First-principles data

Task: estimate the PBE result for orthorhombic magnesium dihydride in Imma, #74 (initial structure: Imma).
Answer: ΔE relative to the rutile structure 110.0 meV atom⁻¹